Calculated properties

At the DFT (PBEsol) level, CN₄Ta₂V₃ (P3m1) shows a density of states within about 0.2 eV of the Fermi level of 0.366 states/eV per atom. According to PET-MAD-S 1.6 (machine-learned potential), InN₂Sc (P3̄m1) has a volume of 11.9 Å³ per atom. According to hybrid DFT (HSE06), a sheet of ZnBiSbTe4 has a computed smallest direct gap of 1.204 eV. At the PBE+D3(BJ) level, Ga₄Se₃Te (P3m1) ((0001) in-plane biaxial strain of +2.4%) shows an energy relative to the unstrained cell of 8.764 meV/atom and a mean in-plane stress, positive in tension of 2.113 GPa.